Simulation summary

According to r²SCAN+rVV10, C4H6N2O7SSr (space group P-1) has an average Bader volume of Sr of 16.4 Å^3, an average Bader volume of C of 6.1 Å^3, an average Bader volume of O of 17.0 Å^3, an average Bader volume of N of 15.0 Å^3, an average Bader volume of H of 1.9 Å^3 and an average Bader volume of S of 20.3 Å^3.
According to r²SCAN, C2PSSc4 (space group P-6m2, no. 187) has an average Bader volume of Sc of 9.8 Å^3, an average Bader volume of C of 17.9 Å^3, an average Bader volume of P of 25.5 Å^3 and an average Bader volume of S of 23.2 Å^3.